Simulation summary

| Formula | Space group | System | Functional | Remark | Result |
|---|---|---|---|---|---|
| Sn2O3 | C2/m | -2% biaxial strain in the (001) plane | LDA | - | V/N 14 Å^3/atom |
| PtNi3Al4 | Im-3m | - | LAK | - | mean density of states in a window of roughly ±0.2 eV centred on E_F 0.406 states/eV per atom |
| Bi3SbSe2Te4 | R3m | [1-100] axis strained uniaxially by -1.5% | rVV10 | - | lowest zone-center optical phonon frequency (negative if imaginary) 18.38 1/cm |
| PdS2F | C2221 | - | r²SCAN | - | V/N 17 Å^3/atom |
| ordered Ga0.5Al0.5P | Pmc21 | - | BLYP | doubtful: it includes the strain energy of another functional's geometry | E_form -0.6 eV per atom |
| RhCu | R-3m | - | r²SCAN | - | V/N 13 Å^3/atom |
| WTiZrSnS8 | P-1 | - | HSE06 | doubtful: the cell and its end members may not have kept one structure | mixing enthalpy with respect to C2/m WTiSn2S8 and C2/m WTiZr2S8 -5.031 meV per atom |
| NiCu2Sn2 | P-6m2 | +2.4% [1-100]/[0001] shear strain | r²SCAN | - | mean density of states in a window of roughly ±0.2 eV centred on E_F 0.244 states/eV per atom; E_strain 1.383 meV per atom; τ_shear 1.121 GPa |
| ScGa2N3 | Immm | - | r²SCAN | - | V/N 10 Å^3/atom |
| Sc2ZrGa | Pmm2 | - | r²SCAN | - | mean density of states in a window of roughly ±0.2 eV centred on E_F 0.814 states/eV per atom; avg. Fermi velocity v_F 2.706 10⁵ m/s; direction-averaged ω_p 3.161 eV; orientationally averaged ρλ figure of merit 17.81 10⁻¹⁶ Ω m² |
| Sr2GaO4 | I4/mmm | - | LDA | - | E_form -2.6 eV per atom |
| K3TaSeTe3 | R3m | under uniaxial strain of +2.4% in the [1-100] direction, other dimensions fixed | AM05 | - | calculated smallest valence-to-conduction band gap at the same k-point 1.407 eV |
| CaTl2Br4 | C2/m | - | DD-PBE0 | - | calculated smallest valence-to-conduction band gap at the same k-point 5.030 eV |
| HfPt2S6 | R-3 | - | rVV10 | - | V/N 21 Å^3/atom |
| VZn2Al | P4/mmm | constrained to the NbZn2Al lattice | HSE06 | - | calculated band gap E_g 0.0 eV |
| Mo2Cu3Ag3 | Amm2 | - | MACE-MPA-0 (machine-learned potential) | - | lowest zone-center optical phonon frequency (negative if imaginary) 19.55 1/cm |
| Ni2Ga2Al | P-3m1 | ε_biax = +0.5% in the (0001) plane | r²SCAN | - | V/N 14 Å^3/atom |
| BaCl4 | P-1 | - | r²SCAN | doubtful | CBM effective mass 2.10 m_e |
| 2H-AuAlO2 | P63/mmc | - | MACE-MPA-0 (machine-learned potential) | - | lowest zone-center optical phonon frequency (negative if imaginary) 57.95 1/cm |
| SnSi2Ge3 | Imm2 | - | r²SCAN | - | V/N 23 Å^3/atom |
| Mg5ZnSe | P4/mmm | - | SevenNet-l3i5 (machine-learned potential) | - | second-order elastic constant C44 11.45 GPa; Poisson's ratio ν_H in the Hill approximation 0.372; longitudinal wave velocity of the polycrystalline aggregate 4.627 km/s; polycrystalline shear wave velocity 2.091 km/s; elastic Debye temperature θ_D 252.9 K |
| BaBi2O4 | C2/m | -1.2% biaxial strain in the (100) plane | rVV10 | - | E_strain 1.270 meV per atom; mean in-plane normal stress in the tension-positive convention -0.881 GPa |
| TaZnSi2 | P4/mmm | - | r²SCAN | - | calculated band gap E_g 0.0 eV |
| Sc2LaBiO6 | Cc | - | MACE-MPA-0 (machine-learned potential) | - | K_0 103 GPa |